DFT results

| formula | symmetry | system | method | remark | result |
|---|---|---|---|---|---|
| silicon | Fd-3m | Zn_i at the Frank partial (vacancy type), Burgers vector 1/3⟨111⟩, line along ⟨110⟩, fault plane (111), core structure: 5/7 ring, with every atom fourfold, one defect per 15.4 Å of line | r²SCAN | this method missed its lab check | binding energy to the dislocation (positive = attractive) at a Fermi level 0.15 eV above the VBM 1.19 eV; binding energy to the dislocation (positive = attractive) at a Fermi level 0.54 eV above the VBM 1.44 eV |
| gallium arsenide | F-43m | Cu in an interstitial site at the Ga core of the perfect 60° dislocation, Burgers vector 1/2⟨110⟩, line along ⟨110⟩, glide plane (111), core structure: glide set, with a 5/7 ring and a single period, one defect per 16.0 Å of line | HSE06 on r2SCAN geometries | the same calculation in r2SCAN missed its lab check in Si; includes the potential of a charged line, which depends on the cell | Eb to the dislocation (Eb > 0 attractive), EF at midgap, q_core = -1, q_bulk = +1 0.40 eV; binding energy to the dislocation in charge state +1 (positive = attractive) 0.21 eV |
| silicon carbide | F-43m | interstitial F at the core of the pure-edge Lomer dislocation with Si core atoms, Burgers vector 1/2⟨110⟩, line along ⟨110⟩, glide plane (001), core structure: 5/7 ring, one defect per 12.3 Å of line | HSE06 on r2SCAN geometries | the same calculation in r2SCAN missed its lab check in Si; the crystal between the cell's cores is strongly sheared | binding energy to the dislocation in charge state +1 (positive = attractive) 4.83 eV |
| germanium | Fd-3m | C_i at the 90° Shockley partial, Burgers vector 1/6⟨112⟩, line along ⟨110⟩, glide plane (111), core structure: glide set, with the double-period reconstruction, one defect per 16.1 Å of line | dielectric-dependent r2SCAN hybrid on r2SCAN geometries | the same calculation in r2SCAN missed its lab check in Si; the core shifts or is rebuilt, so it depends on the defects' spacing; an electronic state is unsure | binding energy to the dislocation in charge state 0 (positive = attractive) 2.09 eV |